| crystal | symmetry | experimental value | theory | result |
|---|---|---|---|---|
| GaPSe2S2 | P1 | - | r²SCAN | refractive indices for light polarised (at θ = 65° from z and φ = −91° from x) 2.406; refractive indices for light polarised (at θ = 76° from z and φ = 6° from x) 2.435; refractive indices for light polarised (at θ = 29° from z and φ = 123° from x) 2.515 |
| CaLaGa3OS6 | P2_1 | - | r²SCAN | refractive indices for light polarised (along c) 2.225; refractive indices for light polarised (along b) 2.227; refractive indices for light polarised (along a) 2.303 |
| CuAlTe2 | I-42d | refractive index 3.3 (chalcopyrite) | r²SCAN and r²SCAN+rVV10 | refractive indices for light polarised (across c) 2.937; refractive indices for light polarised (along c) 2.924 |
| WMoSe4 | P-6m2 | - | r²SCAN and r²SCAN+rVV10 | refractive indices for light polarised (across c) 3.897; refractive indices for light polarised (along c) 2.560 |
| MoSeS | P-6m2 | - | r²SCAN and r²SCAN+rVV10 | refractive indices for light polarised (across c) 3.940; refractive indices for light polarised (along c) 2.524 |
| Cu2ZnSiSe2S2 | Fmm2 | - | r²SCAN | refractive indices for light polarised (along a) 2.663; refractive indices for light polarised (along b) 2.744; refractive indices for light polarised (along c) 2.788 |
| Bi(TeO3)F | Pca2_1 | - | r²SCAN | refractive indices for light polarised (along a) 2.180; refractive indices for light polarised (along b) 2.166; refractive indices for light polarised (along c) 2.090 |
| YBi3V4O16 | C222 | - | r²SCAN | refractive indices for light polarised (along a) 2.423; refractive indices for light polarised (along b) 2.133; refractive indices for light polarised (along c) 2.131 |
| BiGaO2S | P4mm | - | r²SCAN | refractive indices for light polarised (across c) 2.618; refractive indices for light polarised (along c) 2.362 |
| AgCd2InS4 | I-42m | - | r²SCAN and r²SCAN+rVV10 | refractive indices for light polarised (across c) 2.451; refractive indices for light polarised (along c) 2.438 |
| RbB5O6(OH)4·2H2O | Aea2 | - | r²SCAN and r²SCAN+rVV10 | refractive indices for light polarised (along a) 1.503; refractive indices for light polarised (along b) 1.446; refractive indices for light polarised (along c) 1.444 |
| stephanite (Ag5SbS4) | - | - | r²SCAN | refractive indices for light polarised (along a) 3.006; refractive indices for light polarised (along b) 2.927; refractive indices for light polarised (along c) 2.919 |